Calculated properties

Task: estimate the r2SCAN result for tetragonal Ba2ZnGe2O7 in No. 113 (temperature: 1000, phases: crystal).
Answer: volume of the crystal at 1000 K from ab initio molecular dynamics 16.74 Å3/atom